At the HSE level, Mn_Zr in monoclinic zirconia [P2_1/c, No. 14] (charge 0, spin 3/2, about C1 symmetry, nucleus: O with 1 Mn at 2.03 Å and 3 Zr at 2.18 to 2.29 Å, 2.03 Å from the atom with the most spin) shows an isotropic ¹⁷O hyperfine coupling a of 1.11 MHz, an axial ¹⁷O hyperfine coupling b (A∥ = a + 2b) of 2.10 MHz, a quadrupole coupling eQVzz/h of ¹⁷O of -3.55 MHz, a field-gradient asymmetry η of 0.19, a net spin on the atom (in its Voronoi cell) of -0.022 electrons and a net s spin on the atom (in its PAW sphere) of -0.001 electrons. At the HSE level, the Ti_Hf–Li_i complex in monoclinic hafnium oxide (charge 0, spin 1/2, about C1 symmetry, nucleus: O with 1 Ti at 2.02 Å and 2 Hf at 2.03 Å, 2.02 Å from the atom with the most spin) shows an isotropic ¹⁷O hyperfine coupling a of 2.37 MHz, an axial ¹⁷O hyperfine coupling b (A∥ = a + 2b) of -2.33 MHz, a quadrupole coupling eQVzz/h of ¹⁷O of 0.96 MHz, a field-gradient asymmetry η of 0.66, a net spin on the atom (in its Voronoi cell) of 0.014 electrons and a net p spin on the atom (in its PAW sphere) of 0.001 electrons.